Simulation summary

LDA predicts that Ni₅Cu (101) (P4/mmm, No. 123) (7.2 Å thick) (remark: doubtful: it includes the strain energy of another functional's geometry) has a specific surface energy of 3.19 J m⁻².

PBEsol gives Ga₂GeS (110) (I4̄2d, No. 122) (11.9 Å thick) a specific surface energy of 0.62 J m⁻².

rev-vdW-DF2 gives PdPb₂ (100) (I4/mcm, No. 140) (13.8 Å thick) (remark: doubtful: it includes the strain energy of another functional's geometry) a specific surface energy of 0.66 J m⁻².

r2SCAN predicts that the (10-10) surface of Zr6GaBi2 (P-62m) (19.9 Å film) has a specific surface energy of 1.45 J m⁻².

MACE-MPA-0 (machine-learned potential) predicts that SmPdP (112̄0) (P6₃/mmc, No. 194) (8.3 Å thick) has a specific surface energy of 1.25 J m⁻².

PET-OMat-S (machine-learned potential) gives TiW₂NbO₈ (010) (Cmm2, No. 35) (10.3 Å thick) a specific surface energy of 0.72 J m⁻².

r2SCAN gives CaIn₃Bi₂ (001) (C2/c, No. 15) (17.9 Å thick) (remark: doubtful: the cells may differ in a second way, such as a distortion that only some of them made, so their differences needn't come from the stated change) a specific surface energy of 0.44 J m⁻².

HSE06 predicts that CaAuZn₃ (100) (I4mm, No. 107) (8.1 Å thick) (remark: doubtful: it includes the strain energy of another functional's geometry) has a specific surface energy of 0.85 J m⁻².

LDA predicts that GeSc₂Te₄ (100) (I4̄m2, No. 119) (5.9 Å thick) (remark: doubtful: it includes the strain energy of another functional's geometry) has a specific surface energy of 0.32 J m⁻².

PBEsol+D3(BJ) predicts that CrB-type YGe (100) (Cmcm, No. 63) (6.4 Å thick) has a specific surface energy of 2.15 J m⁻².

HSEsol predicts that the (100) surface of Sr3Mg2Zn7 (C2/m) (14.0 Å film) (remark: doubtful: it includes the strain energy of another functional's geometry) has a specific surface energy of 0.75 J m⁻².

r2SCAN predicts that V₁₀Mo (001) (C2/m, No. 12) (5.6 Å thick) has a specific surface energy of 3.16 J m⁻².

r2SCAN+D4 predicts that Mg₂AgInS₄ (010) (Cm, No. 8) (8.1 Å thick) has a specific surface energy of 0.60 J m⁻².

PBEsol+D3(BJ) gives PuGe₃ (111) (Pm3̄m, No. 221) (4.8 Å thick) (remark: not the ground state; doubtful: it includes the strain energy of another functional's geometry) a specific surface energy of 1.76 J m⁻².

HSE06 predicts that GaAl₂PSb₂ (100) (Imm2, No. 44) (8.4 Å thick) has a specific surface energy of 0.61 J m⁻².

MS0 predicts that CuGa₂AsTe₂ (100) (I4̄m2, No. 119) (8.3 Å thick) (remark: doubtful: it includes the strain energy of another functional's geometry) has a specific surface energy of 0.50 J m⁻².